Task: estimate the HISS result for Sc<sub>4</sub>Zr (I4/m) (remark: without LO-TO splitting).
Answer: ω<sub>max</sub>(Γ) 228 1/cm